First-principles data

DD-RSH-CAM gives tantalum in an interstitial position in cristobalite-like GeSe₂ (I4̄2d, No. 122) a distance from the Ta atom to its nearest neighbour, Se (charge +3) of 2.53 Å, a distance from the Ta atom to its nearest neighbour, Se (charge +2) of 2.45 Å, a distance from the Ta atom to its nearest neighbour, Se (charge +1) of 2.47 Å, a distance from the Ta atom to its nearest neighbour, Se (charge 0) of 2.49 Å, a distance from the Ta atom to its nearest neighbour, Se (charge -2) of 2.52 Å and a distance from the Ta atom to its nearest neighbour, Se (charge -3) of 2.51 Å.